When Ga at the Σ3 (111)[1-10] symmetric tilt grain boundary in bcc Mo (one solute atom per 0.69 nm²) is calculated with RPBE (remark: only its sign in r2SCAN was checked against measurements), the Rice-Wang change in work of separation per solute atom, solute left in its as-cleaved position (negative if embrittling) is -0.13 eV. We ran r2SCAN meta-GGA on Cu on the Mo site at the tetragonal MoSi2(110)/N-terminated wurtzite AlN(000-1) coincidence interface (A = 0.71 nm² per solute, coincidence lattice of 4:9 surface meshes, azimuthal rotation 0.1°, AlN strained by -2.8% and -3.1%) (remark: this method missed its lab check; an idealized interface, with no sites tried inside the AlN; may depend strongly on the coverage; the conductor would break within itself first; the fracture surfaces are metastable) and found that its change in ideal work of separation per segregant atom, Rice-Wang thermodynamic model, segregant on the MoSi2 fracture surface (negative if embrittling) is -1.86 eV and its change in interfacial work of separation ΔW_sep per area, solute on the MoSi2 side after fracture is -0.42 J m⁻².